First-principles data

monoclinic ordered In0.5Al0.5P0.25Sb0.25As0.5 in No. 6 / HSE06 hybrid DFT / ω_max(Γ) of the simulation cell 387.6 cm⁻¹ / energy relative to the composition-weighted average of In2Al2PAs3 and In2Al2PSb3 in their Pmm2 forms 18.11 meV atom⁻¹
Cd4Hg2S3Te2Se in Cm / r2SCAN meta-GGA / ω_max(Γ) of the simulation cell 277.1 cm⁻¹ / energy relative to the composition-weighted average of Cd4Hg2S3Te3 and Cd4Hg2S3Se3 in their Cm forms 8.954 meV atom⁻¹
orthorhombic ordered Sc0.25Al0.75N in No. 38 / PET-OMat-S+D3(BJ) (machine-learned potential) / ω_max(Γ) of the simulation cell 798.0 cm⁻¹
rhombohedral LaInTe2 in No. 160 / PET-OMat-S (machine-learned potential) / ω_max(Γ) of the simulation cell 127.9 cm⁻¹
orthorhombic K2ZnSe2 in No. 71 / HSE06 hybrid DFT / ω_max(Γ) of the simulation cell 195.7 cm⁻¹
Ni4In7Sn in P-43m / r2SCAN meta-GGA / ω_max(Γ) of the simulation cell 194.7 cm⁻¹
monoclinic Be2Ge2PBiAs2 in No. 5 / DFT (PBEsol) / ω_max(Γ) of the simulation cell 589.0 cm⁻¹ / energy relative to the composition-weighted average of Be2Ge2PAs3 and Be2Ge2PBi3 in their C2 forms 19.28 meV atom⁻¹
Ag2O in Cmcm / PET-OMat-S (machine-learned potential) / ω_max(Γ) of the simulation cell 467.9 cm⁻¹
orthorhombic Al3Ga2P3Se3 in No. 25 / HSE06 hybrid DFT / ω_max(Γ) of the simulation cell 455.1 cm⁻¹ / energy relative to the composition-weighted average of Ga5P3Se3 and Al5P3Se3 in their Pmm2 forms -7.951 meV atom⁻¹
rhombohedral CdGe3I8 in No. 166 / r²SCAN+rVV10 / ω_max(Γ) of the simulation cell 171.7 cm⁻¹ / energy relative to the composition-weighted average of GeI2 and CdI2 in their R-3m forms 3.488 meV atom⁻¹
InGa4PAs4 in Cm / HSE06 hybrid DFT / ω_max(Γ) of the simulation cell 353.7 cm⁻¹
PbSe in F-43m / GAM / ω_max(Γ) of the simulation cell 124.5 cm⁻¹
tetragonal WRu3Ga2 in No. 123 / PET-MAD-S 1.6 (machine-learned potential) / ω_max(Γ) of the simulation cell 256.7 cm⁻¹
orthorhombic ordered BeSe0.5S0.5 in No. 65 / B1WC / ω_max(Γ) of the simulation cell 608.9 cm⁻¹ / energy relative to the composition-weighted average of BeS and BeSe in their P42/mnm forms 6.863 meV atom⁻¹
Sb2Ti4O11 in C2/m / HSE06 hybrid DFT / ω_max(Γ) of the simulation cell 946.6 cm⁻¹
stannite Ag2CoSnS4, -0.8% biaxial strain in the (100) plane / SevenNet-l3i5 (machine-learned potential) / ω_max(Γ) of the simulation cell 283.6 cm⁻¹ / strain energy 0.372 meV atom⁻¹ / ⟨σ_∥⟩ (tension positive) -0.318 GPa
monoclinic Ge2C3 in No. 12 / DFT (PBEsol) / ω_max(Γ) of the simulation cell 913.1 cm⁻¹
orthorhombic BaAl2Se4 in No. 66 / r2SCAN meta-GGA / ω_max(Γ) of the simulation cell 434.9 cm⁻¹
tetragonal Eu3Zn2Ga in No. 123 / PET-OMat-S (machine-learned potential) / ω_max(Γ) of the simulation cell 114.6 cm⁻¹
orthorhombic Ca3GeO in No. 74 / SevenNet-0 (machine-learned potential) / ω_max(Γ) of the simulation cell 337.3 cm⁻¹
monoclinic Ta5Ag in No. 10 / PET-OMat-S (machine-learned potential) / ω_max(Γ) of the simulation cell 176.5 cm⁻¹
tetragonal ordered HgTe0.5S0.5 in No. 115 / r2SCAN meta-GGA / ω_max(Γ) of the simulation cell 230.9 cm⁻¹ / energy relative to the composition-weighted average of HgTe and HgS in their F-43m forms 31.54 meV atom⁻¹
HgMg3Te4 in P-43m / r2SCAN meta-GGA / ω_max(Γ) of the simulation cell 266.0 cm⁻¹
orthorhombic BaMgCdSb2 in No. 22 / r2SCAN meta-GGA / ω_max(Γ) of the simulation cell 236.6 cm⁻¹ / energy relative to the composition-weighted average of BaMg2Sb2 and BaCd2Sb2 in their I4/mmm forms -10.83 meV atom⁻¹
Hg3Sb2AsP3 in P31m / r²SCAN+D3(BJ) / ω_max(Γ) of the simulation cell 386.4 cm⁻¹ / energy relative to the composition-weighted average of HgAsP and HgSbP in their P3m1 forms 3.588 meV atom⁻¹
monoclinic ordered Zn2Sn0.25Ge0.75O4 in No. 8 / DFT (PBEsol) / ω_max(Γ) of the simulation cell 733.1 cm⁻¹ / energy relative to the composition-weighted average of Zn2GeO4 and Zn2SnO4 in their Imma forms 1.480 meV atom⁻¹
trigonal InAuZrCl6 in No. 156 / DFT (PBEsol) / ω_max(Γ) of the simulation cell 345.7 cm⁻¹
tetragonal In2PBi in No. 122 / DFT-LDA / ω_max(Γ) of the simulation cell 310.5 cm⁻¹
TiZr2N in Immm / PET-OMat-S (machine-learned potential) / ω_max(Γ) of the simulation cell 618.6 cm⁻¹
monoclinic Ga2Se3S2 in No. 8 / MACE-MPA-0+D3(BJ) (machine-learned potential) / ω_max(Γ) of the simulation cell 315.9 cm⁻¹
triclinic ordered Ta0.5Nb0.5As0.5P1.5 in No. 1 / DFT (PBEsol) / ω_max(Γ) of the simulation cell 392.3 cm⁻¹ / energy relative to the composition-weighted average of TaNbAs4 and TaNbP4 in their Cm forms 8.202 meV atom⁻¹
tetragonal ordered PtSe0.75S0.25 in No. 121 / r2SCAN meta-GGA / ω_max(Γ) of the simulation cell 378.5 cm⁻¹ / energy relative to the composition-weighted average of PtS and PtSe in their P42/mmc forms 14.79 meV atom⁻¹